pristine NiAl(110), surface Al atom (bonded to 6 Ni and 4 Al, and to O of the adsorbate; 0.1 Å above the adsorbate-free surface's top heavy atom; one of 2 alike) beside intact adsorbed Cr(CO)6, surface coverage 1.08 nm⁻² / RPBE ΔSCF on r²SCAN+rVV10 geometries (remark: its lab check passed, but had no case like this; at best metastable, as a reacted form is lower) / Al 2p3/2 BE shift from the substrate signal 0.56 eV
dried amorphous SiO2, with strained, exposed Si and 1.4 free OH per nm², Cl atom (bonded to Hf; one of 4 alike) of intact adsorbed HfCl4, coverage 0.69 per nm² / PBEsol ΔSCF on r²SCAN+rVV10 geometries (remark: not checked against measurements; one small patch, and a learned potential made the glass; the surface is metastable, as it has a lower form; at best metastable, as a reacted form is lower) / Cl 2p3/2 core-level shift (CLS) from the line of Cl bound to Hf in gas-phase HfCl4 -1.17 eV
InGaZnO4 in a low-density amorphous state at 5.24 g/cm³, O atom (bonded to 3 In and 1 Ga; 3.10 Å from the defect) at an O vacancy (charge +2; the missing O was bonded to 2 Ga and 1 Zn; nearest metals Zn at 2.3 Å, Ga at 2.5 Å, Ga at 2.7 Å, In at 3.3 Å and Ga at 3.8 Å) / r2SCAN meta-GGA (remark: not checked against measurements; a learned potential made the glass; includes a lasting rearrangement of the glass; without the cell's charged background, about 0.2 eV higher per unit of positive charge; with the core hole its sign may differ) / initial-state O 1s binding energy relative to the average for oxygen in the defect-free film 0.08 eV / initial-state O 1s core-level binding energy shift relative to the same atom in the defect-free structure 0.11 eV
monoclinic HfO2, Ru_i, charge +1, spin 1/2, about Ci symmetry, nucleus: Hf with 7 O at 2.03 to 2.28 Å, 4.72 Å from the atom with the most spin, mean of 2 alike / HSE06 hybrid DFT (remark: hardly checked against measurements for such a metal; the isotropic part lacks core polarization) / hafnium-177 hyperfine interaction tensor eigenvalue closest to zero 8.77 MHz / ¹⁷⁷Hf HFC principal value A_ii (second largest in magnitude) 8.97 MHz / largest-magnitude principal value of the ¹⁷⁷Hf hyperfine tensor 11.5 MHz
Al(EtCp)I2 adsorbed on Al/Ir-terminated IrAl(110) / detailed balance with unit sticking on r²SCAN+rVV10//rev-vdW-DF2 (remark: the same calculation in rev-vdW-DF2 missed its lab check on binding energies) / common logarithm of the desorption rate coefficient k_des in s⁻¹ at 200 °C -24.0 / common logarithm of the desorption rate coefficient k_des in s⁻¹ at 300 °C -16.4 / common logarithm of the desorption rate coefficient k_des in s⁻¹ at 400 °C -11.1
Ir(acac) adsorbed on Ir(111), acac: acetylacetonate / RPBE//rev-vdW-DF2 (remark: the same calculation in rev-vdW-DF2 missed its lab check) / formation energy (reference phases: Ir(s), CH4(g), H2O(g), H2(g)) 7.63 eV
thermal-mode ALD Mo on Mo(321) (precursor: MoF6, co-reactant: Si2H6), doses: 10 Pa for 2 s then 100 Pa for 10 s, with 5 s purges / a mean-field microkinetic model on rev-vdW-DF2 (worse than guessing on published processes) (remark: this model missed its lab check; every site acts as a step edge in the model; some by-products' volatility is assumed; rests on which adsorbates are assumed to crowd each other; the precursor may go on decomposing, so the real window may end far lower; the film may be impure; by-products leave only because the model's crowding weakens their binding) / ALD window start temperature (temperature scan 50 to 400 °C) 50 °C / maximum deposition temperature within the ALD window, scanned from 50 to 400 °C 400 °C
gas-phase reaction Si(SiMe3)(NMe2)3 → Si(NMe2)3 + SiMe3 / a collision-limit estimate on CCSD(T)//PBE0-D3(BJ) (remark: not checked against measurements) / upper limit of log10 k∞ (k∞ in s⁻¹) at 200 °C -16.1 / upper limit of log10 k∞ (k∞ in s⁻¹) at 300 °C -9.8 / upper limit of log10 k∞ (k∞ in s⁻¹) at 400 °C -5.4
dimerized silicon (100)-(2×1) with one Si–H bond per dimer atom, reaction Si-H* + SiH3(NSi2H6) → Si-SiH3* + disilazane (ligand exchange on a hydrogen-ended surface), periodic cell with a 1.18 nm² cross section / HSE06-D3(BJ)//r²SCAN+rVV10 with a ωB97M-V cluster correction (remark: not checked against measurements) / reactant adsorption energy (negative if bound) -0.60 eV / reaction energy from separated reactants to separated products 0.26 eV / net energy change for adsorption plus surface reaction, starting from separated reactants and excluding product desorption -0.12 eV / desorption energy of the gaseous byproduct 0.37 eV
polar orthorhombic (Pca21) ZrO2 with Sr on 3.12% of the cation sites and compensating vacancies on 1.56% of the O sites, (111) film at -1% biaxial strain, one quasi-random Zr31SrO63 cell, uniform polarization reversal through the tetragonal structure / HSE06 on r²SCAN+rVV10 geometries (remark: not checked against measurements) / barrier height for polarization switching 38.6 meV per formula unit
Cu [Fm-3m], randomly placed interstitial H atoms, 5.8 per 100 lattice sites, atoms at rest, averaged over directions / PBEsol + Kubo-Greenwood (remark: not checked against measurements) / residual resistivity ρ_0 6.6 μΩ·cm / residual electrical resistivity normalized by defect concentration 1.1 μΩ cm per % of sites
SiC [P63mc], Si PKA, 4H polytype, PKA on one of the inequivalent sites with 4 C nearest neighbors, 192-atom supercell at 0 K, recoil along [0.71 0.07 -0.78 1], 22° from the direction to a bonded neighbor, impact parameter 0.7 Å with the C atom 1.8 Å ahead / r²SCAN molecular dynamics / highest kinetic energy reached by any atom except the primary knock-on atom after a recoil of 42.8 eV 15.9 eV / highest kinetic energy reached by any atom except the primary knock-on atom after a recoil of 51.4 eV 18.9 eV / highest kinetic energy reached by any atom except the primary knock-on atom after a recoil of 61.6 eV 22.2 eV / highest kinetic energy reached by any atom except the primary knock-on atom after a recoil of 67.5 eV 24.0 eV / highest kinetic energy reached by any atom except the primary knock-on atom after a recoil of 74 eV 26.0 eV
amorphous In-Ga-Zn-O (In:Ga:Zn = 1:1:4), Zn atom (bonded to 4 O; 3.28 Å from the defect) at interstitial H (charge +1; as a hydroxyl; nearest metals Zn at 2.4 Å, Ga at 2.5 Å, Zn at 2.7 Å, Zn at 2.7 Å and Zn at 2.7 Å) / r2SCAN meta-GGA (remark: such values missed their lab check; a learned potential made the glass; includes a lasting rearrangement of the glass) / electric quadrupole interaction constant C_Q(⁶⁷Zn) -18.4 MHz / asymmetry η_Q of the quadrupole coupling tensor 0.85
adsorbed bismuth cluster of 3 atoms on graphene, most stable configuration found, no reaction with the surface / r²SCAN+rVV10 (remark: this method missed its lab check) / −E_form per atom of the adsorbed cluster, relative to isolated adatoms (positive = stable) 1.45 eV / detachment energy of one atom to an isolated adatom 2.13 eV / energy released per atom on forming the adsorbed cluster from free gas-phase atoms (positive if exothermic) 1.63 eV
Si2H6(ads) → SiH3SiH2(ads) + H(ads) on CoSi(100) with mixed Co/Si termination / harmonic transition-state theory on RPBE//rev-vdW-DF2 (remark: the barrier may be too low, as DFT didn't follow the whole path; it probably has a faster way to split) / 200 °C forward rate constant, log10(k/s⁻¹) 10.9 / 300 °C forward rate constant, log10(k/s⁻¹) 11.3 / 400 °C forward rate constant, log10(k/s⁻¹) 11.5 / log₁₀(k_−1/s⁻¹), reverse step, per site with θ = 1 for each reacting adsorbate, T = 300 °C 8.1 / log10 of the probability of reaction per surface impingement from the gas at 300 °C 0.0
Ru(0001)-p(2×2)-O (θ = 1/4, hcp sites), N atom (bonded to 2 C and Si) of intact adsorbed SiMe3(NEt2), surface coverage 0.99 nm⁻² / r²SCAN on r²SCAN+rVV10 geometries / Bader atomic charge q(N) in the electronic ground state -1.52 e
a single Sb adatom on bare θ-TaN(0001), ending in Ta / RPBE (remark: not checked against measurements) / adsorption energy relative to the free atom (negative = bound) -4.388 eV
Hf(NH)I*-to-Hf(HI)N* step over the Hf/N-terminated HfN(100) facet / optB88-vdW//rev-vdW-DF2 (remark: the same calculation in rev-vdW-DF2 missed its lab check; the program warned about an electronic state) / energy barrier for the surface reaction from the adsorbed initial state 3.38 eV
wurtzite Al0.83Sc0.17N with 2.08% La on the cation sublattice, fully relaxed, single Al39Sc8LaN48 SQS / DFT-LDA (remark: the same calculation in r2SCAN+rVV10 missed its lab check) / electronic dielectric constant in the basal plane 5.09 / high-frequency dielectric constant parallel to the c axis 5.28
isolated neutral V–In atom pair, lowest-energy electronic solution found / scalar-relativistic r²SCAN / highest occupied molecular orbital energy at a separation of 0.25 Å -2.52 eV / highest occupied molecular orbital energy at a separation of 0.3 Å -4.79 eV / highest occupied molecular orbital energy at a separation of 0.35 Å -4.47 eV / highest occupied molecular orbital energy at a separation of 0.4 Å -4.94 eV / highest occupied molecular orbital energy at a separation of 0.45 Å -4.85 eV / highest occupied molecular orbital energy at a separation of 0.5 Å -4.30 eV
a-SiOₓ (x = 1.5, Si44O66 model), one H2O molecule, energetically preferred site in one glass model, centered 2.78 Å from the nearest atom of the unperturbed network, closest approach H–O at 2.02 Å / rev-vdW-DF2 on r²SCAN+rVV10 geometries (remark: not checked against measurements; the glass is a bond-switching model) / energy of solution from the gas phase (negative if energetically favourable) -0.53 eV
ZrO2:Ca (Pca2₁, 3.12% cation-site substitution, 1.56% of O sites vacant for charge balance), uniform switching through the tetragonal structure, (111) film, ε_biax = -2%, one quasirandom Zr31CaO63 cell / r²SCAN+rVV10 / volume per cation at the transition state 33.58 Å3 / calculated bandgap energy (at the transition state) 4.12 eV
MnP-type NiSi with Zn substituted on Si sites at the (110) twin boundary, replacing silicon 1.9 Å from the grain-boundary plane, one solute atom for every 0.68 nm² / r2SCAN meta-GGA (remark: not checked against measurements) / energy change on moving the solute from a substitutional site in bulk NiSi to the segregation site -0.06 eV
step HCOOH* + Cl* → HCOO* + HCl* on Rh(111) with a preadsorbed Cl coverage of 6.0 nm⁻², simulation cell of 1.01 nm² in the surface plane / optB88-vdW//rev-vdW-DF2 (remark: the same calculation in rev-vdW-DF2 missed its lab check on clean surfaces' barriers) / activation energy E_a (reference: reactants adsorbed separately) 0.81 eV / activation energy of the reverse reaction from the separately adsorbed products 0.42 eV / TS energy shift, covered minus clean surface, gas-referenced 0.47 eV
wurtzite AlN [P63mc], Al on N's site, charge +2, atom: N with 5 Al at 1.92 to 2.08 Å, 2.1 Å from the defect / r²SCAN ΔSCF (remark: such values missed their lab check) / ΔBE(N 1s) vs. defect-free bulk 1.86 eV / initial-state component of the nitrogen 1s XPS chemical shift, referenced to the defect-free host 2.22 eV / screening contribution to the N 1s binding-energy shift with respect to the pristine crystal -0.36 eV
bare W(110), reaction [CH2O]* + Hf(MeCp)2Me(OMe) → Me* + [CH2O]Hf(MeCp)2(OMe)* (Hf(MeCp)2Me(OMe) = methoxo(methyl)bis(methylcyclopentadienyl)hafnium) at a full inhibitor layer of trimethoxy(propyl)silane (bound by Si(nPr)(OMe)3 → SiC5H13O2* + CH2O* + ½ H2; 2.0 per nm²), 1.48 nm² cell, gas at 10 Pa / transition-state theory on rev-vdW-DF2//r²SCAN+rVV10 (remark: not checked against measurements; from a constrained structure, not a true saddle; with estimated vibrations) / log10(k/s⁻¹) from the adsorbed state at 250 °C -8.3
Zr3Ga5 [Cmcm], r2SCAN structure, axes b < a < c / r²SCAN with spin–orbit coupling / mean Fermi velocity v_F 4.60 ×10⁵ m/s
α-Al2O3 [R-3c], Fe on Al's site, neutral, 5 unpaired electrons, 1e20 defects/cm³, averaged over directions / HSE06 (partly with r²SCAN force constants) + T-matrix and Boltzmann transport (remark: the same calculation in r2SCAN missed its lab check; leaves out scattering by the defect's spin or reorientation) / κ_L at 200 K 59.2 W/(m·K) / κ_L at 400 K 23.6 W/(m·K) / κ_L at 600 K 15.4 W/(m·K)